GGA-PBE run on Zn2SiO4 [I4/mmm] (remark: doubtful) finished: unit cell dimension c = 10.74 angstrom
GGA-PBE run on titanium indium aluminum oxide Ti4InAlO2 [P-6m2], (10-10) in-plane biaxial strain of +1.6% finished: unit cell dimension c = 14.44 angstrom, mass density = 5.396 g/cm^3, average distance from each atom to its closest neighbor = 2.336 angstrom, shortest In–neighbor distance in the first coordination shell = 2.979 angstrom, longest In bond length in the first coordination shell = 3.039 angstrom, strain perpendicular to the (10-10) plane = -1.121 %
GGA-PBE run on Bi1 K2 O6 Sb1 [R3], (10-10) in-plane biaxial strain of -1.5% finished: unit cell dimension c = 18.28 angstrom, mass density = 5.023 g/cm^3, average distance from each atom to its closest neighbor = 2.161 angstrom, shortest Bi–neighbor distance in the first coordination shell = 2.135 angstrom, longest Bi bond length in the first coordination shell = 2.171 angstrom, strain perpendicular to the (10-10) plane = 1.027 %
GGA-PBEsol run on manganese selenide MnSe [P63/mmc], at 4 GPa (remark: not the ground state; doubtful) finished: unit cell dimension c = 5.528 angstrom [observed: MnSe (NiAs type, P63/mmc) at ambient pressure: a = 3.87, c = 6.3 Å (powder, 4.2 K, neutron diffraction)]
GGA-PBEsol run on niobium vanadium carbide Nb4VC5 [R-3m], (11-20) in-plane biaxial strain of +2% finished: unit cell dimension c = 38.62 angstrom, mass density = 7.375 g/cm^3, average distance from each atom to its closest neighbor = 2.192 angstrom, shortest Nb–neighbor distance in the first coordination shell = 2.218 angstrom, longest Nb bond length in the first coordination shell = 2.263 angstrom, strain perpendicular to the (11-20) plane = -1.227 %
GGA-PBEsol run on nickel oxide NiO [R-3m], +3% strain applied along the [11-20] axis finished: unit cell dimension c = 6.998 angstrom, mass density = 7.043 g/cm^3, average distance from each atom to its closest neighbor = 2.050 angstrom, shortest Ni–neighbor distance in the first coordination shell = 2.050 angstrom, longest Ni bond length in the first coordination shell = 2.074 angstrom, avg. transverse strain ε_T = -1.111 % [observed: unstrained NiO (low-temperature rhombohedral, R-3m): a = 2.954, c = 7.236 Å; unstrained NiO (trigonal, R-3m): density = 6.79 g/cm³ (296 K, X-ray density)]
GGA-PBE run on Ga4AlN5 [I-4m2], +1.5% biaxial strain in the (100) plane finished: unit cell dimension c = 22.90 angstrom, mass density = 5.290 g/cm^3, average distance from each atom to its closest neighbor = 1.960 angstrom, shortest N–neighbor distance in the first coordination shell = 1.919 angstrom, longest N bond length in the first coordination shell = 1.996 angstrom, strain perpendicular to the (100) plane = -0.713 %
GGA-PBEsol run on Cu1 I1 O3 [P63] (remark: doubtful) finished: unit cell dimension c = 5.112 angstrom
GGA-PBEsol run on ordered Hg0.5Zn0.5S [P3m1], (10-10) in-plane biaxial strain of -1% finished: unit cell dimension c = 6.513 angstrom, mass density = 6.230 g/cm^3, average distance from each atom to its closest neighbor = 2.369 angstrom, shortest Hg–neighbor distance in the first coordination shell = 2.498 angstrom, longest Hg bond length in the first coordination shell = 2.511 angstrom, strain perpendicular to the (10-10) plane = 1.094 %
GGA-PBE run on strontium zirconium titanium oxide Sr2ZrTiO6 [I4/m], (110) in-plane biaxial strain of -1.5% finished: unit cell dimension c = 8.034 angstrom, mass density = 5.282 g/cm^3, average distance from each atom to its closest neighbor = 2.103 angstrom, shortest Zr–neighbor distance in the first coordination shell = 2.068 angstrom, longest Zr bond length in the first coordination shell = 2.110 angstrom, strain perpendicular to the (110) plane = 0.970 %
GGA-PBEsol run on Cu4InGa3O8 [P-3m1], -1% biaxial strain in the (10-10) plane finished: unit cell dimension c = 22.78 angstrom, mass density = 6.382 g/cm^3, average distance from each atom to its closest neighbor = 1.876 angstrom, shortest O–neighbor distance in the first coordination shell = 1.820 angstrom, longest O bond length in the first coordination shell = 2.029 angstrom, strain perpendicular to the (10-10) plane = 0.982 %
GGA-PBEsol run on 2H-SiC, (10-10) in-plane biaxial strain of -1.5% finished: unit cell dimension c = 4.975 angstrom, mass density = 3.296 g/cm^3, average distance from each atom to its closest neighbor = 1.868 angstrom, shortest Si–neighbor distance in the first coordination shell = 1.868 angstrom, longest Si bond length in the first coordination shell = 1.878 angstrom, strain perpendicular to the (10-10) plane = 0.522 % [observed: unstrained SiC (2H (wurtzite), P63mc): a = 3.08, c = 5.05 Å; unstrained SiC (2H wurtzite, P63mc): density = 3.2 g/cm³ (single crystal, X-ray density, X-ray diffraction)]